Computed values

Compound, Space group, Functional, Result
monoclinic TaNb4Se2S2, "C2/m, #12", r²SCAN, imaginary part of the interband dielectric function at 3 eV 14; imaginary part of the interband dielectric function at 5 eV 8.2
KFeCl2F, P4/mmm, r2SCAN+U, largest sphere-integrated spin magnetic moment 3.38 Bohr magnetons
rhombohedral cesium dodecachloro-closo-dodecaborate (Cs2B12Cl12), "R-3, #148", r²SCAN, compression modulus 7 GPa
SrIrGa, P-6m2, r²SCAN, size of the Ga NMR quadrupolar coupling C_Q 52.1 MHz; highest ν_NQR(Ga) 26.0 MHz
orthorhombic V4SiTe4, "Pbam, #55", r2SCAN+rVV10, elastic constant C11 37.1 GPa; elastic constant C12 11.9 GPa; elastic constant C13 8.7 GPa; elastic constant C22 34.4 GPa; elastic constant C23 3.4 GPa; elastic constant C33 174 GPa
KFe3(SeO4)2(OH)6, R-3m, r2SCAN+U, bulk/shear modulus ratio 1.41; longitudinal elastic wave velocity (v_l) 5.45 km/s; shear wave velocity 3.29 km/s; Debye-averaged speed of sound 3.64 km/s; θ_D 491 K; minimum lattice thermal conductivity κ_min 1.4 W/(m·K)
monoclinic Y-Ag compound Y5Ag2, "C2/c, #15", r²SCAN, shear elastic modulus 19.6 GPa; Young's modulus of elasticity 51.9 GPa; Poisson ratio 0.32; mass density 5.45 g/cm³; bulk modulus B 47.0 GPa; universal anisotropy index A^U 0.83
Sr3Fe2RuO9, P-3m1, r²SCAN, mean Fe spin magnetic moment including the spin polarization it induces 4.31 Bohr magnetons; mean Ru spin magnetic moment including the spin polarization it induces 2.64 Bohr magnetons